Computed values

PET-MAD-S 1.6 (machine-learned potential) run on ordered Sc0.75In0.25N (No. 166), (0001) biaxial strain, ε = -0.8% finished: strain energy Es = 2.188 meV per atom, mean in-plane normal stress in the tension-positive convention = -3.842 GPa
DFT-PBEsol run on CdBe4S5 (No. 160) (remark: doubtful) finished: electron effective mass m* = 0.59 m0
DFT-PBEsol run on LiVO2 (No. 123) (remark: not the ground state) finished: mean atomic volume = 8.1 A^3/atom
DFT-PBEsol run on ordered In0.75Ga0.25Sb (No. 38) finished: density = 5.654 g/cm3, average nearest-neighbor distance ⟨dNN⟩ = 2.739 Å, lattice parameter a = 4.539 Å, lattice parameter b = 9.088 Å, unit-cell parameter c = 12.83 Å, average Sb-site bond length (4 nearest neighbors) = 2.781 Å
PBE+D3(BJ) run on MnVS2Se2 (No. 187) (remark: not the ground state) finished: mean atomic volume = 17.3 A^3/atom
DFT-PBEsol run on Pd2PtNi5 (No. 65) finished: density = 11.98 g/cm3, average nearest-neighbor distance ⟨dNN⟩ = 2.539 Å, lattice parameter a = 7.164 Å, lattice parameter b = 7.367 Å, unit-cell parameter c = 3.685 Å, average Pd-site bond length (12 nearest neighbors) = 2.582 Å
PBE+D3(BJ) run on ordered In0.5Ga0.5Se (No. 187), (0001) biaxial strain, ε = -1.6% finished: harmonic average of the effective mass of holes over crystal directions = 0.229 m0, strain energy Es = 4.179 meV per atom, mean in-plane normal stress in the tension-positive convention = -1.536 GPa
AM05 run on SiGe3 (P-6m2), +1% uniaxial strain along [1-100] finished: mean atomic volume = 22.4 A^3/atom